{"compound": "Ta4N5", "space_group": "I4/m, No. 87", "system": "Sc hopping between interstitial positions", "method": "DFT-r2SCAN", "net atomic charge of Sc from Bader analysis, lowest-energy state [e]": 1.71, "magnetic moment of the scandium atom in the minimum-energy configuration [Bohr magnetons]": 0, "relaxation volume in the lowest-energy state [Å3]": 7.4, "shortest Sc–N interatomic distance in the most stable configuration [Å]": 2.18}
{"compound": "one scandium atom on an unsupported hexagonal BN monolayer with a 21.8° tilt boundary of five- and seven-membered rings, with N-N bonds", "system": "as adsorbed, incident from above", "method": "r2SCAN+rVV10", "net atomic charge of Sc from Bader analysis [e]": 0.55, "local magnetic moment on the Sc atom from Hirshfeld partitioning [Bohr magnetons]": 2.12, "net spin moment [Bohr magnetons]": 3, "shortest Sc-N distance [Å]": 2.52, "shortest Sc-B distance [Å]": 2.54}
{"compound": "ceria (ceric oxide)", "system": "missing O atom complexed with a substitutional Sc impurity at the Ce site, charge +1, atom: Sc with 7 O at 2.12 to 2.27 Å, part of the defect", "method": "DFT-r2SCAN", "ground-state Bader charge of Sc [e]": 2.12}
{"compound": "Sc adatom on free-standing 1H-MoSe2 monolayer with a MoSe_3 vacancy cut from the upper face, one Mo removed with three of its Se neighbours", "system": "adsorbed from below", "method": "r2SCAN+rVV10", "net atomic charge of Sc from Bader analysis [e]": 1.56, "local magnetic moment on the Sc atom from Hirshfeld partitioning [Bohr magnetons]": 0.02, "shortest Sc-Se distance [Å]": 2.54, "shortest Sc-Mo distance [Å]": 2.89}
{"compound": "iridium(IV) oxide (IrO2)", "space_group": "P42/mnm, No. 136", "system": "substitutional Sc impurity at the Ir site", "method": "DFT-r2SCAN", "q_Bader(Sc) [e]": 2.13, "atomic magnetic moment of scandium [Bohr magnetons]": 0, "defect relaxation volume [Å3]": 3.6, "minimum Sc-O distance [Å]": 2.03}
{"compound": "periclase (magnesium monoxide)", "system": "substitutional Sc impurity at the Mg site complexed with a substitutional Na impurity at the Mg site, charge 0, atom: Sc with 6 O at 2.08 to 2.13 Å, part of the defect", "method": "DFT-r2SCAN", "ground-state Bader charge of Sc [e]": 2.02}